Within r2SCAN+SOC, Ag substituting for Mo in TaMoN (space group P4/nmm) (25% Ag) is found to have a density of states within about 0.4 eV of the Fermi level of 0.408 states/eV per atom. Within DFT-HSE06, a neutral silicon vacancy (next to 2 Ge and 2 Si) in monoclinic Ge$_2$SiC (space group Pm, monoclinic) (relative to the pure elements, supercell of 24 atoms) (remark: doubtful: it includes the strain energy of another functional's geometry) is found to have a formation energy of 1.51 eV. Within DFT-PBEsol, trigonal NaLiNiO$_2$ (space group P3m1, trigonal) is found to have a volume of 10.3 Å³ per atom. Within DFT-HSE06, the (11$\bar{2}$0) face of rhombohedral Mg$_4$SeTe$_3$ (space group R3m, rhombohedral) (6.7 Å thick layer) is found to have an electron affinity of 3.04 eV. triclinic La$_{18}$Ir$_3$CoNi$_2$ (space group P$\bar{1}$, triclinic) was studied in DFT-r2SCAN, where its volume equals 34.6 Å³ per atom. monoclinic Li$_3$Ag$_3$Au$_5$ (space group Cm, monoclinic) was studied in DFT-r2SCAN, where its mean distance from Au to its 12 nearest neighbours equals 2.855 Å and its mean distance from Ag to its 12 nearest neighbours equals 2.857 Å. Within M08-SO, tetragonal strontium oxyorthosilicate (Sr$_3$SiO$_5$) (space group P4/ncc, tetragonal) is found to have a calculated widest gap near the Fermi level of 7.635 eV and a calculated gap between filled and empty levels of 7.635 eV. Within HISS, the (101) surface of Mg5Y (space group P4/mmm) (6.7 Å film) (remark: doubtful) is found to have a density of states within about 0.2 eV of the Fermi level of 0.742 states/eV per atom. Within HISS, orthorhombic ZrTaNi$_4$Si$_4$ (space group Cmmm, orthorhombic) is found to have a volume of 12.9 Å³ per atom. The (11$\bar{2}$0) face of trigonal RbScGeBr$_6$ (space group P312, trigonal) (10.5 Å thick layer) was studied in sX-LDA, where its electron affinity equals 3.30 eV. Within N12, selenium at the boron position in monoclinic tungsten monoboride (WB) (space group C2/c, monoclinic) (1-in-14 replacement) (remark: doubtful: it includes the strain energy of another functional's geometry) is found to have a substitution energy of 5.32 eV. rhombohedral TaRhCuNi$_3$ (space group R3m, rhombohedral) was studied in r2SCAN+rVV10, where its volume equals 12.0 Å³ per atom. Within r2SCAN+D3(BJ), trigonal Pt$_5$S$_3$Se$_5$Te$_2$ (space group P3m1, trigonal) is found to have a lattice constant a of 3.731 Å and a lattice constant c of 26.30 Å. Within EV93, the (110) surface of MgNi2H3 (space group Cmce) (8.0 Å film) is found to have a density of states within about 0.2 eV of the Fermi level of 0.309 states/eV per atom. Within MACE-MPA-0 (machine-learned potential), orthorhombic TaTi$_3$Ru$_4$Ni$_4$Pt$_4$ (space group Immm, orthorhombic) is found to have a shear modulus (Hill average) of 114.5 GPa, a Young's modulus (Hill average) of 294.6 GPa, a highest zone-centre vibration of the computed cell of 234.1 cm⁻¹, an energy of mixing from TaRuNiPt and TiRuNiPt in the Pmmm structure of -5.328 meV/atom, a Poisson's ratio (Hill average) of 0.287 and a longitudinal speed of sound in a polycrystal of 5.441 km/s. Within DFT-PBEsol, tetragonal UMn$_4$P$_2$ (space group P4$_2$/mnm, tetragonal) is found to have a density of states within about 0.4 eV of the Fermi level of 1.506 states/eV per atom.